Calculated properties

formula	space group	case	theory	remark	result
clean Cu(111) surface	-	O atom (in C4CoO4; bonded to C; O-C 1.14 Å; one of 2 alike) of reacted Co2(CO)8 (split into 2 × C4CoO4 (on Cu)), surface coverage 1.14 nm⁻²	r2SCAN on r2SCAN+rVV10 geometries	other products may be lower	Bader charge of O (ground state) -1.11 e
monoclinic gallia	-	Rh_Ga, 6-fold O-coordinated Ga site, mean distance 2.00 Å, total magnetic moment 1 μB for q = +1 and 0 μB for q = 0	HISS	such barriers missed their lab check, and real ones can be far lower	classical capture barrier from the configuration-coordinate curves (electron capture at charge +1) 2.11 eV; Marcus capture barrier (electron capture at charge +1) 2.20 eV
reaction Ti(N(CH3)2)2Cl2* → Ti(CH3NCH2)(N(CH3)2)Cl2* + H* on Si-terminated C54-TiSi2(111) precovered with 17.6 Ti per nm²	-	supercell area of 1.36 nm²	harmonic transition-state theory on optB88-vdW//rev-vdW-DF2	the same calculation in rev-vdW-DF2 missed its lab check on clean surfaces' barriers; the program warned about an electronic state; an adsorbed state may be short-lived; it may split as it lands; may be too fast, as any rise to the separated fragments isn't counted	log10 of the forward rate constant in s⁻¹ (200 °C) 8.7; log10 of the forward rate constant in s⁻¹ (300 °C) 9.5; log10 of the forward rate constant in s⁻¹ (400 °C) 10.0
alpha-aluminium oxide	-	Hf_Al-V_Al, charge 0, spin 1, about C1 symmetry, nucleus: O with 3 Al at 1.88 to 1.95 Å, with the most spin	HSE06	-	net p spin on the atom (in its PAW sphere) 0.649 electrons
clean Pt(111) surface	-	C atom (in CO; bonded to O, and to Pt of the surface) of reacted Mo(CO)6 (split into C5MoO5 (on Pt) and CO (on Pt)), surface coverage 0.94 nm⁻²	PBEsol ΔSCF on r2SCAN+rVV10 geometries	its lab check passed, but had no case like this; other products may be lower	core-level C 1s binding energy (from the Fermi level, calibrated to one measured line) 286.63 eV
adsorbed SiH2I on tetragonal WSi2(112) (Si termination, 12.9 O/nm² preadsorbed)	-	supercell area of 1.24 nm²	rev-vdW-DF2	the surface itself rearranges; may include a further rebuilding of the surface	shortest bond from adsorbate Si to surface Si 2.38 Å; shortest bond from adsorbate I to surface Si 2.82 Å; Si-H bond length within the adsorbate 1.49 Å; Si-I bond length within the adsorbate 2.53 Å
InGaZnO4 in the amorphous phase	-	O atom (bonded to 2 In, 1 Ga and 1 Zn; 2.87 Å from the defect) at an O vacancy with one H 2.4 Å away (charge -1; as H on metal; the missing O was bonded to 3 In and 1 Ga; the metals nearest to the vacant site are Ga at 1.4 Å, In at 1.9 Å, In at 2.1 Å, In at 2.5 Å and Ga at 3.4 Å)	LAK on r2SCAN geometries	such values missed their lab check; a learned potential made the glass; it may ionize in a larger cell; metals trap two of the electrons, and in HSE06 such forms are almost never as stable as charge +1; the sign means little, as η is near 1	quadrupole coupling C_Q of ¹⁷O 1.97 MHz
amorphous Nb2O5	-	one N2 molecule	r2SCAN on r2SCAN+rVV10 geometries	not checked against measurements; a learned potential made the glass; in some cells a lower path may be missing, or the energy may include a settling of the glass	barrier to diffusion (highest point of the easiest path through the glass, relative to the lowest site, median over 5 cells) 2.23 eV
bare rutile GeO2(110)	-	ordered monolayer of the phosphonic acid C18H39O3P (R-PO(OH)2 → RPO3H* + H*, R = octadecyl, H* on a surface anion)	rev-vdW-DF2	not checked against measurements; sensitive to the slab's thickness; a small difference, which magnifies errors; at one density or more, not every molecule is bonded to the surface; at one density or more, protons moved, so the layer isn't quite the equation's product	reaction energy per added molecule (on going from 3.74 to 4.20 per nm², negative if favourable) -2.2 eV
O vacancy with added 2 F near the interface of SiO2 on relaxed Si0.25Ge0.75(001)	-	0.0 angstroms inside the SiO2 (amorphous) from interface 1	r2SCAN	one site in one model; not checked against measurements	binding energy (positive if bound) relative to 2 free F atoms (charge 0 before and after) 10.10 eV; binding energy (positive if bound) relative to 2 free F atoms (Fermi level at the VBM of Si0.25Ge0.75) 10.10 eV; binding energy (positive if bound) relative to 2 free F atoms (Fermi level at mid-gap of Si0.25Ge0.75) 10.10 eV; binding energy (positive if bound) relative to 2 free F atoms (Fermi level at the CBM of Si0.25Ge0.75) 10.10 eV
antipolar orthorhombic (Pbca) HfO2 with Al on 6.25% of the cation sites and P on 6.25% of the cation sites	-	stress-free, one quasi-random Hf28Al2P2O64 cell	LDA	not checked against measurements	energy relative to the monoclinic phase 83.7 meV per formula unit
unsupported (001) nanosheet comprising 6 cationic layers of orthorhombic Pca21-Hf0.5Zr0.5O2	-	polar axis c, Hf and Zr in alternate planes, with 2 × (O replaced by NH) on each face per 26 Å² cell, faces named by its polarization as cut	r2SCAN+rVV10	not checked against measurements; the film left that phase as it relaxed, and what it became depends on the search; rough, as the bare film leaves this phase	energy change from the bare film (per O replaced by NH, taking up NH3 and giving off H2O, negative if favorable) 1.049 eV
gaseous TiCl3	-	name: titanium trichloride	binary-encounter-Bethe (BEB) theory on G0W0 levels//ωB97X-D3(BJ)	not checked against measurements	total electron-impact ionization cross section at 10 eV 0.0100 Å²; total electron-impact ionization cross section at 12 eV 0.0850 Å²; total electron-impact ionization cross section at 15 eV 1.82 Å²; total electron-impact ionization cross section at 20 eV 5.25 Å²; total electron-impact ionization cross section at 30 eV 9.56 Å²; total electron-impact ionization cross section at 50 eV 12.9 Å²
wurtzite aluminum nitride	P63mc	Ce_Al, neutral defect, S = 1/2, directionally averaged	r2SCAN + T-matrix and Boltzmann transport	this method missed its lab check; leaves out scattering by the defect's spin or reorientation	lattice thermal conductivity at 300 K (1e17 defects/cm³) 340 W/(m K); lattice thermal conductivity at 300 K (1e18 defects/cm³) 318 W/(m K); lattice thermal conductivity at 300 K (1e19 defects/cm³) 244 W/(m K); lattice thermal conductivity at 300 K (1e20 defects/cm³) 110 W/(m K); lattice thermal conductivity at 300 K (1e21 defects/cm³) 29.2 W/(m K)
the reaction Al(Me-amd)(C2H5)2* → Al(C2H5)2* + Me-amd* on Al/Cu-terminated η2-CuAl(001) (axes b < c < a)	-	Me-amd: N,N'-dimethylacetamidinate	harmonic transition-state theory on optB88-vdW//rev-vdW-DF2	the same calculation in rev-vdW-DF2 missed its lab check on barriers	log10 of the forward rate constant in s⁻¹ (200 °C) 8.9; log10 of the forward rate constant in s⁻¹ (300 °C) 9.7; log10 of the forward rate constant in s⁻¹ (400 °C) 10.3; log10 of the backward rate constant in s⁻¹ (300 °C, per site at unit coverages) 7.1; log10 of the reaction probability per collision from the gas (300 °C) 0.0
•Ge≡Ge3 defect near the HfO2/Ge(001) interface	-	0.7 Å into the Ge from interface 2, the lower (001) face of Ge against HfO2, total charge 0, reaction: Ge-H + H′2 → Ge-H′ + HH′	HSE06	one path at one site in one model; an end point may not be fully relaxed; the path dips below its start; not checked against measurements	reaction energy (final less initial state) 0.00 eV
third transition state for Si–O bond cleavage in SiF3-OSi(OH)3 (SiO2 cluster model) by HF in water	-	4 further explicit waters, etchant at 1 mol/L, associative path; at this point: H transfer	ωB97M-V/SMD//B3LYP-D4	-	Si-O Wiberg bond order (bond to the leaving group) 0.43; intrinsic atomic orbital charge on the central Si 1.99 e; intrinsic atomic orbital charge on the leaving O -0.93 e
amorphous mixed oxide of indium, gallium and zinc in the atomic proportions 2:1:3	-	O atom (bonded to 3 In and 1 Zn at 2.01 to 2.25 Å), melt-quench model no. 4, without defects	r2SCAN	such values missed their lab check; a learned potential made the glass	quadrupole coupling C_Q of ¹⁷O -3.02 MHz; field-gradient asymmetry η 0.36
clean TiN(100) after replacing N with 2 O at 1.4 nm⁻²	-	recoil ejection of TiO from the surface, 12.45 eV recoil along the outward surface normal applied to TiO as a unit, bridging ligands included, 4 Ti-N and 4 O-Ti surface bonds, Ti 2.24 Å beneath the topmost atom, 0.71 nm² supercell, T = 0 K, single MD trajectory	r2SCAN molecular dynamics	-	rise of the TiO (at 8.82 fs) 0.53 Å; rise of the TiO (at 18.4 fs) 1.04 Å; rise of the TiO (at 29.06 fs) 1.53 Å; rise of the TiO (at 42.02 fs) 2.00 Å; rise of the TiO (at 60.04 fs) 2.53 Å; rise of the TiO (at 82.49 fs) 3.04 Å
aqueous acid attack by H3O⁺ on cluster-modeled low-k organosilicate (Si(CH3)3-OH) with hydrolytic Si-O bond rupture	-	3 additional explicit water molecules, 1 M etchant, direct pathway without adduct formation	PBE0-D3(BJ)/SMD//B3LYP-D4	this method missed its lab check; a lower path may exist; probably too high, as the hydronium must stay beside the bond	Gibbs energy barrier at 25 °C (largest rise from the reactants or any minimum reached first) 73.1 kJ/mol; log10 of the Eyring rate per bond in s⁻¹ (25 °C, 1 mol/L of etchant) 0.0
alpha-gallium(III) nitride	-	B_Ga-Fe_Ga, charge +1, spin 3, about C1 symmetry, nucleus: Ga with 4 N at 1.93 to 1.95 Å, 5.5 Å from the atom with the most spin	r2SCAN on HSE06 geometries	a state with opposed spins is lower; not HSE06's ground state; the isotropic part lacks core polarization; in a test radical the isotropic part was over 25% off the all-electron value	isotropic ⁶⁹Ga hyperfine coupling a -16.7 MHz; axial ⁶⁹Ga hyperfine coupling b (A∥ = a + 2b) -0.13 MHz
clean Ge(100)-p(2×2) with buckled dimers	-	C atom (in C4H10N; bonded to 2 H, N and C; one of 2 alike) of the adsorbed product of the step SiH2(NEt2)2 → SiH2(NEt2)* + NEt2*, surface coverage 0.78 nm⁻²	HSE06 ΔSCF on r2SCAN+rVV10 geometries	not checked against measurements; the product may have lower forms	core-level C 1s binding-energy shift (relative to C bonded to 2 H, N and C in gaseous SiH2(NEt2)2) -1.05 eV
amorphous mixed oxide of indium, gallium and zinc in the atomic proportions 3:2:1	-	In atom (neighbours O at 2.07, 2.10, 2.11, 2.11 and 2.26 Å; nearest metal Ga at 2.91 Å; 2.33 Å from the defect) at an O vacancy (charge +2; the missing O was bonded to 4 In; nearest metals In at 2.3 Å, In at 2.5 Å, In at 2.6 Å, In at 2.9 Å and In at 3.2 Å)	HSE06 ΔSCF on r2SCAN geometries	not checked against measurements; a learned potential made the glass; without the cell's charged background, about 0.2 eV higher per unit of positive charge	core-level In 3d binding-energy shift (relative to its element's mean in the defect-free film) 0.59 eV
β-Si3N4(0001) with respective OH and NH surface densities of 6.0 and 6.0 nm⁻²	-	reaction O-H* + WF6 → O-WF5* + HF (first ligand exchange), cell area 1.50 nm²	HSE06-D3(BJ)//r2SCAN+rVV10	one edge is a state of the slab's back	computed gap of the thin slab with its surface states (before the step) 5.02 eV; highest occupied level of the slab (before the step, relative to vacuum) -7.26 eV; lowest unoccupied level of the slab (before the step, relative to vacuum) -2.24 eV; computed gap of the thin slab with its surface states (at the transition state) 1.97 eV; computed gap of the thin slab with its surface states (after the step, with any gaseous product gone) 2.39 eV; highest occupied level of the slab (after the step, with any gaseous product gone, relative to vacuum) -7.41 eV
silicon–chlorine bond cleavage by HF in aqueous media on a halogen-etched silicon surface modeled as a Si(SiH3)3–Cl cluster	-	plus 3 explicit H2O, etchant conc. 1 M, proceeding associatively	r2SCAN-D4/SMD//B3LYP-D4	this method missed its lab check; the change with temperature is unreliable; a lower path may exist	log10 of the Eyring rate per bond in s⁻¹ (80 °C, 1 mol/L of etchant) 7.3
clean Mo(110) surface	-	C atom (in CH3; bonded to 3 H, and to 3 Mo of the surface) of reacted ZnMe2 (split into CH3Zn (on Mo) and CH3 (on Mo)), surface coverage 0.89 nm⁻²	r2SCAN+rVV10	other products may be lower	shortest bond length C-H 1.11 Å; longest bond length C-H 1.12 Å; shortest bond length C-Mo (to the surface) 2.28 Å; longest bond length C-Mo (to the surface) 2.43 Å; height above the adsorbate-free surface's top heavy atom 1.8 Å
Zr-decorated (21-31) twin boundary in hcp Ru	-	solute at the most compressed Ru site of the GB, 1 atom per 0.93 nm²	r2SCAN	this method missed its lab check	segregation energy from a substitutional site in bulk Ru (negative if bound) 0.23 eV
ZrO2	Pca21	interstitial Co	DD-RSH-CAM	-	distance from the Co atom to its nearest neighbour, O (charge -3) 2.00 Å
otherwise hydrogen-covered silicon (110) face	-	band of the antisymmetric deformation of GeH3 bonded to Si (4 modes per cell) at the reacting site after the step Ge2H6(g) → GeH3* + GeH3* (at two top atoms that face each other across a trough (bare Si and bare Si)), 1.3 nm² surface cell	PBEsol	not checked against measurements; the product may have lower forms	infrared intensity (per cell, field normal to the surface) 1.5 km/mol
3C-SiC (F-43m) with Cd on 3.12% of the C sites (1.5×10²¹ cm⁻³)	-	periodic array of neutral dopants, at the undoped r2SCAN lattice, no spin-orbit coupling	r2SCAN	not checked against measurements; its carriers are neither clearly free nor bound	computed change in the band gap on doping (between the host-like band edges) 0.359 eV
diamond (C)	-	erbium at a substitutional site, charge +1, no free-carrier scattering, 1e20 defects/cm³	r2SCAN + T-matrix and Boltzmann transport	this method missed its lab check on dopants that give free carriers; rough, as its electronic state depends on the k-points; its structure depends on the supercell's size	mean phonon-defect scattering rate (4 THz) 870 ns⁻¹; mean phonon-defect scattering rate (6 THz) 100 ns⁻¹; mean phonon-defect scattering rate (8 THz) 62 ns⁻¹; mean phonon-defect scattering rate (12 THz) 150 ns⁻¹; mean phonon-defect scattering rate (16 THz) 200 ns⁻¹; mean phonon-defect scattering rate (24 THz) 170 ns⁻¹
reaction Rh(hfac)(CO)2* → Rh(hfac)(CO)* + CO* on Rh(211) precovered with 5.6 CH3 per nm²	-	1.78 nm² cell, hfac: hexafluoroacetylacetonate	harmonic transition-state theory on RPBE//rev-vdW-DF2	may be too fast, as any rise to the separated fragments isn't counted; the reactant is unbound in this method, so this means little	log10 of the forward rate constant in s⁻¹ (200 °C) 7.8; log10 of the forward rate constant in s⁻¹ (300 °C) 8.5; log10 of the forward rate constant in s⁻¹ (400 °C) 8.9